First-principles data

| Compound | Space group | Case | Theory | Result |
|---|---|---|---|---|
| VSnTe4 | P3m1 | FM | optB88-vdW | electronic density of states near the Fermi level (within about 0.4 eV) 0.776 states/eV per atom; spin polarization around the Fermi energy 44.86 %; maximum atom-resolved spin moment 1.614 μ_B |
| AlBNAs | Cm | - | optB88-vdW | electronic density of states near the Fermi level (within about 0.2 eV) 0.167 states/eV per atom |